CaZn₃Al₄ (P4/mmm) | r²SCAN | phonon-limited resistivity at 300 K: 10 μΩ cm
La₄Sc (I4/m) | r²SCAN (remark: doubtful) | phonon-limited resistivity at 300 K: 182 μΩ cm
Co₃NiSi₈ (Pm3̄m), +4.5% biaxial strain in the (110) plane, other dimensions held | r²SCAN | phonon-limited resistivity at 300 K: 13 μΩ cm
Lu3Sb2S (P-3m1) | r²SCAN | phonon-limited resistivity at 300 K: 39 μΩ cm